Computed values

thermal atomic layer deposition of NbSi2 from NbCl5, followed by Si2Cl6 and then H2, on the Si-terminated NbSi2(10-12) surface, doses: 10 Pa for 2 s then 100 Pa for 10 s then 100 Pa for 10 s, with 5 s purges by a mean-field microkinetic model on optB88-vdW//rev-vdW-DF2 (worse than guessing on published processes) (remark: this model missed its lab check; some by-products' volatility is assumed; saturation is unsure, as dense layers rebuild the surface; etching; that may be false, as this functional puts deposition too far uphill; the amount may depend on the film's assumed reach) -> net Nb growth per cycle (300 °C) -5.0 atoms/nm², net Si growth per cycle (300 °C) -10 atoms/nm², net Nb growth per cycle (400 °C) -5.0 atoms/nm², net Si growth per cycle (400 °C) -10 atoms/nm²